formula, system, method, remark, CTL (+3/+1) relative to the o-HfO2 VBM [eV]
O vacancy with added H near the interface of orthorhombic HfO2(100) on amorphous SiO2, "orthorhombic HfO2 side, distance to interface 1 = 0.7 Å", TASK, one site in one model; the passivant doesn't stay bonded at the defect; the defect moves or rebonds away from this site; its depth differs with its charge; the same calculation in HSE06 missed its lab check, 3.35